DFT results

compound & space group & case & functional & remark & result \\
\hline
ilmenite-type zinc metagermanate & - & interstitial bromine atom (Br$_{\mathrm{i}}$) & r2SCAN, against HSE06's band edges & - & donor ionisation energy (E$_{C}$ − E$_{D}$) 0.71 eV; acceptor charge transition level referenced to the VBM 3.71 eV; energy separation between the deepest defect level and the nearest band edge 1.54 eV \\
Al$_{2}$HfO$_{5}$ & Cmcm & iron at the aluminum position (Fe$_{\mathrm{Al}}$) & r2SCAN, against HSE06's band edges & - & donor ionisation energy (E$_{C}$ − E$_{D}$) 4.71 eV; acceptor charge transition level referenced to the VBM 3.90 eV; energy separation between the deepest defect level and the nearest band edge 2.92 eV \\
Ba$_{3}$SiS$_{5}$ & Pnma & cobalt at the silicon position (Co$_{\mathrm{Si}}$) & r2SCAN+rVV10, against HSE06's band edges & - & donor ionisation energy (E$_{C}$ − E$_{D}$) 3.15 eV; acceptor charge transition level referenced to the VBM 0.94 eV; energy separation between the deepest defect level and the nearest band edge 1.71 eV \\
Ca$_{2}$AgTaO$_{6}$ & P2$_{1}$/m & antimony at the tantalum position (Sb$_{\mathrm{Ta}}$) & r2SCAN, against HSE06's band edges & - & donor ionisation energy (E$_{C}$ − E$_{D}$) 1.51 eV; energy separation between the deepest defect level and the nearest band edge 0.17 eV \\
wurtzite gallium(III) nitride & - & interstitial lithium atom (Li$_{\mathrm{i}}$) & a hydrogen-like model (on r2SCAN's band mass) & a hydrogen-like estimate & donor ionisation energy (E$_{C}$ − E$_{D}$) 0.03 eV; energy separation between the deepest defect level and the nearest band edge 0.03 eV \\
Ga$_{3}$AlP$_{4}$ & I$\bar{4}$2m & interstitial beryllium atom (Be$_{\mathrm{i}}$) & r2SCAN, against HSE06's band edges & - & donor ionisation energy (E$_{C}$ − E$_{D}$) 0.15 eV; acceptor charge transition level referenced to the VBM 2.13 eV; energy separation between the deepest defect level and the nearest band edge 0.90 eV \\
Sr2Hf3O8 & C2/m & interstitial Na & r2SCAN, against HSE06's band edges & - & donor ionisation energy (E$_{C}$ − E$_{D}$) 0.57 eV; energy separation between the deepest defect level and the nearest band edge 0.57 eV \\
Al$_{2}$Ge$_{2}$O$_{7}$ & C2/c & interstitial copper atom (Cu$_{\mathrm{i}}$) & r2SCAN, against HSE06's band edges & - & donor ionisation energy (E$_{C}$ − E$_{D}$) 1.00 eV; acceptor charge transition level referenced to the VBM 4.63 eV; energy separation between the deepest defect level and the nearest band edge 1.55 eV \\
Al2Mo3O12 & Pbcn & Cr on Al's site & r2SCAN, against HSE06's band edges & - & donor ionisation energy (E$_{C}$ − E$_{D}$) 3.82 eV; acceptor charge transition level referenced to the VBM 4.87 eV \\
LiNbO3-type zinc metastannate & - & interstitial sulfur atom (S$_{\mathrm{i}}$) & r2SCAN, against HSE06's band edges & - & donor ionisation energy (E$_{C}$ − E$_{D}$) 0.49 eV; energy separation between the deepest defect level and the nearest band edge 0.49 eV \\
MgZnSe$_{2}$ & Pmn2$_{1}$ & bismuth at the selenium position (Bi$_{\mathrm{Se}}$) & r2SCAN+rVV10, against HSE06's band edges & - & donor ionisation energy (E$_{C}$ − E$_{D}$) 2.14 eV; acceptor charge transition level referenced to the VBM 1.56 eV; energy separation between the deepest defect level and the nearest band edge 1.42 eV \\
Mg2Ge2As3P & C2 & interstitial Fe & r2SCAN, against HSE06's band edges & - & donor ionisation energy (E$_{C}$ − E$_{D}$) 0.71 eV; energy separation between the deepest defect level and the nearest band edge 0.71 eV \\
chalcopyrite zinc silicon arsenide & I$\bar{4}$2d & antisite silicon on the zinc sublattice (Si$_{\mathrm{Zn}}$) & r2SCAN, against HSE06's band edges & - & donor ionisation energy (E$_{C}$ − E$_{D}$) 0.51 eV; energy separation between the deepest defect level and the nearest band edge 0.63 eV \\
bismuth disulfide (BiS$_{2}$) & C2/m & zirconium at the bismuth position (Zr$_{\mathrm{Bi}}$) & a hydrogen-like model (on r2SCAN+rVV10's band mass) & a hydrogen-like estimate & donor ionisation energy (E$_{C}$ − E$_{D}$) 0.00 eV; energy separation between the deepest defect level and the nearest band edge 0.00 eV \\
MgHgSi$_{2}$P$_{4}$ & I$\bar{4}$ & interstitial boron atom (B$_{\mathrm{i}}$) & r2SCAN, against HSE06's band edges & - & donor ionisation energy (E$_{C}$ − E$_{D}$) 0.69 eV; energy separation between the deepest defect level and the nearest band edge 0.69 eV \\
Ga$_{2}$SnO$_{4}$ & Ama2 & interstitial hydrogen atom (H$_{\mathrm{i}}$) & r2SCAN, against HSE06's band edges & - & donor ionisation energy (E$_{C}$ − E$_{D}$) 1.61 eV; energy separation between the deepest defect level and the nearest band edge 1.61 eV; acceptor charge transition level referenced to the VBM 2.56 eV; formation energy of H_i⁺ at the VBM relative to H$_{2}$ gas -0.97 eV \\
cubic perovskite strontium titanium oxide & - & lead at the titanium position (Pb$_{\mathrm{Ti}}$) & r2SCAN, against HSE06's band edges & - & donor ionisation energy (E$_{C}$ − E$_{D}$) 3.20 eV; acceptor charge transition level referenced to the VBM 3.08 eV; energy separation between the deepest defect level and the nearest band edge 0.26 eV \\
α-Zn2V2O7 & C2/c & Ti on V's site & r2SCAN, against HSE06's band edges & - & donor ionisation energy (E$_{C}$ − E$_{D}$) 3.00 eV; acceptor charge transition level referenced to the VBM 1.23 eV; energy separation between the deepest defect level and the nearest band edge 1.23 eV \\
Be$_{2}$GeSiN$_{4}$ & I$\bar{4}$ & carbon at the nitrogen position (C$_{\mathrm{N}}$) & r2SCAN, against HSE06's band edges & - & donor ionisation energy (E$_{C}$ − E$_{D}$) 3.89 eV; acceptor charge transition level referenced to the VBM 1.96 eV; energy separation between the deepest defect level and the nearest band edge 1.96 eV \\
ScGa7N8 & Cm & interstitial K & r2SCAN, against HSE06's band edges & - & donor ionisation energy (E$_{C}$ − E$_{D}$) 0.36 eV; energy separation between the deepest defect level and the nearest band edge 0.36 eV \\
BaSi4O9 & P321 & interstitial Ba & r2SCAN, against HSE06's band edges & - & donor ionisation energy (E$_{C}$ − E$_{D}$) 0.48 eV; energy separation between the deepest defect level and the nearest band edge 1.71 eV \\
Bi$_{3}$NbO$_{7}$ & C222$_{1}$ & interstitial copper atom (Cu$_{\mathrm{i}}$) & r2SCAN, against HSE06's band edges & - & donor ionisation energy (E$_{C}$ − E$_{D}$) 0.54 eV; acceptor charge transition level referenced to the VBM 2.51 eV; energy separation between the deepest defect level and the nearest band edge 1.21 eV \\
Sr2Al2O5 & Ima2 & Sn on Al's site & r2SCAN, against HSE06's band edges & - & donor ionisation energy (E$_{C}$ − E$_{D}$) 1.50 eV; acceptor charge transition level referenced to the VBM 3.07 eV; energy separation between the deepest defect level and the nearest band edge 1.50 eV \\
MgZnSn$_{2}$As$_{4}$ & I$\bar{4}$ & vanadium at the tin position & r2SCAN+rVV10, against HSE06's band edges & - & donor ionisation energy (E$_{C}$ − E$_{D}$) 0.93 eV; acceptor charge transition level referenced to the VBM 0.40 eV; energy separation between the deepest defect level and the nearest band edge 0.40 eV \\